Calculated properties

Calculations on Si-O bond breaking by HF(aq) plus H3O⁺(aq) in SiO2 modeled as a Si(OH)3-OSi(OH)F2 cluster (1 M pre-complexed etchant, +3 explicit H2O, associative route) with ωB97M-V/C-PCM//B3LYP-D4 (remark: this method missed its lab check; the change with temperature is unreliable) yield a decadic logarithm of the Eyring–Polanyi rate per bond in s⁻¹ at 80 °C with the pre-formed etchant complex at 1 mol dm⁻³ of 0.6.

Calculations on an O atom (bonded to 1 Ga and 2 Zn; to 1 Ga and 3 Zn without the defect; 1.98 Å from the defect) at interstitial H (charge -1; as a hydroxyl; nearest metals Ga at 2.5 Å, Ga at 2.5 Å, Zn at 2.6 Å, Zn at 3.0 Å and In at 3.3 Å) in InGaZnO4 (amorphous) with LAK on r2SCAN geometries (remark: such values missed their lab check; a learned potential made the glass; it may ionize in a larger cell; metals trap two of the electrons, and in HSE06 such forms are almost never as stable as charge +1; includes a lasting rearrangement of the glass) yield a C_Q(¹⁷O) of 3.78 MHz.

With r²SCAN, we obtain for a Ga atom (bonded to 5 O; 3.77 Å from the defect) at interstitial H (charge +1; as a hydroxyl; nearest metals Ga at 2.7 Å, In at 2.8 Å, In at 2.8 Å, In at 2.8 Å and Zn at 2.9 Å) in amorphous 3:1:2 indium-gallium-zinc oxide (remark: such values missed their lab check; a learned potential made the glass; includes a lasting rearrangement of the glass; the sign means little, as η is near 1) a gallium-71 quadrupolar coupling C_Q of 16.8 MHz and a quadrupolar asymmetry parameter ηQ of 0.98.

Calculations on the gas-phase reaction GeH3(OMe) → GeH4 + HCHO with transition-state theory on CCSD(T)//PBE0-D3(BJ) (remark: not checked against measurements; a structure keeps a stray imaginary mode) yield a log10 of the HPL rate constant k∞ in s⁻¹ at 200 °C of -19.0, a log10 of the HPL rate constant k∞ in s⁻¹ at 300 °C of -13.4 and a log10 of the HPL rate constant k∞ in s⁻¹ at 400 °C of -9.5.

With r²SCAN, we obtain for monoclinic P21/c HfO2 co-doped with Ga (9.38%) and P (9.38%) on the cation sublattice (no applied stress, one SQS realization with cell contents Hf26Ga3P3O64) an average low-frequency dielectric constant at constant strain of 17.5, a smallest principal static relative permittivity, strain-clamped of 14.9, an intermediate principal component of the static permittivity tensor (clamped) of 16.6 and an ε_max^S (static, largest principal value) of 21.0.

With DD-PBE0 on HSE06 geometries, we obtain for the point defect Pt(i) in β-Si3N4 (charge +1, spin 1/2, about Ci symmetry, nucleus: Si with 4 N at 1.71 to 1.77 Å, 2.8 Å from the atom with the most spin, mean of 2 alike) a Voronoi atomic spin population ρ of -0.002 electrons.

With ωB97M-V//PBE0-D3(BJ), we obtain for the gas-phase reaction AlMe2Cl(NH2Me) → AlMe2Cl + MeNH2 (remark: this method missed its lab check) a ΔH_diss(298 K) of the bond of 127.4 kJ/mol, a ΔrG (298 K, 1 bar) of 79 kJ/mol, a ΔrG (500 K, 1 bar) of 46 kJ/mol and a ΔrG (700 K, 1 bar) of 14 kJ/mol.

With r²SCAN, we obtain for Pt2Mo-type VNi2 (r2SCAN-optimized geometry with lattice parameters a < b < c) a resistivity–mean free path product for transport along a, constant-λ approximation of 4.22 ×10⁻¹⁶ Ω m², a ρ₀λ product along b (constant mean free path approximation) of 6.59 ×10⁻¹⁶ Ω m², a ρλ along the c axis at constant λ of 19.7 ×10⁻¹⁶ Ω m² and a ρ×λ figure of merit (constant mean free path, from the isotropic average of the conductivity tensor) of 6.83 ×10⁻¹⁶ Ω m².